## Ca2 Ir1 Mg3 (P6_3/mmc, No. 194), Zr dopant on a Ca site, sublattice concentration 1/12
vdW-DF results
remark: doubtful: it includes the strain energy of another functional's geometry
energy of substitution: 0.43 eV